Calculated properties

1. chalcopyrite magnesium silicon diphosphide, Re dopant on a Mg site, 1 out of 16: r2SCAN+D3(BJ) net spin moment of the cell 1 μB, largest spin moment on one atom 0.366 μB
2. tetragonal MoCuAl$_4$ (space group P4/mmm), Cr dopant on a Mo site, 1 out of 4: optB88-vdW (remark: doubtful) net spin moment of the cell 2.228 μB
3. τ-manganese aluminum (space group P4/mmm), As dopant on an Al site, 1 out of 16: hybrid DFT (HSE06) (remark: doubtful) net spin moment of the cell 54.5 μB
4. BaSi4O9 (space group P-6c2), Be substituting for Si (4-fold site), 1 in 8: DFT (r2SCAN) net spin moment of the cell 2 μB, largest spin moment on one atom 0.662 μB
5. cubic ZrRhAs (space group F$\bar{4}$3m), neutral Zr on the Rh site, 24-atom host supercell: DFT (PBEsol) net spin moment of the cell 3.074 μB, largest spin moment on one atom 0.726 μB
6. AgBC4N4 (space group P-43m), Se substituting for N, 1 in 16: vdW-DF-cx net spin moment of the cell 1 μB, largest spin moment on one atom 0.524 μB
7. monoclinic Pb$_2$SeO$_4$F$_2$ (space group C2/c), N dopant on an O site (site 1 of 2), 1 out of 16: DFT (PBEsol) net spin moment of the cell 1 μB, largest spin moment on one atom 0.586 μB
8. hexagonal Mg$_2$Mo$_3$O$_8$ (space group P6$_3$mc), Mn dopant on a Mg site (4-fold site), 1 out of 4: hybrid DFT (HSE06) net spin moment of the cell 5 μB
9. monoclinic Ba$_3$In$_2$P$_4$ (space group C2/c), Si dopant on a P site (site 1 of 2), 1 out of 16: r2SCAN+D3(BJ) net spin moment of the cell 1 μB, largest spin moment on one atom 0.345 μB
10. CsCO3 (space group R-3c), neutral O vacancy, 40-atom cell: MGGAC net spin moment of the cell 6 μB, largest spin moment on one atom 0.307 μB
11. Hf4ZrS4Se6, Sb substituting for Se (site 4 of 6) in a sheet, 8.33% Sb: DFT (PBEsol) (remark: doubtful) net spin moment of the cell 0.298 μB, largest spin moment on one atom 0.057 μB
12. monoclinic LiH$_3$O$_2$ (space group C2/m), P dopant on an O site (3-fold site), 1 out of 16: r2SCAN+D3(BJ) net spin moment of the cell 1 μB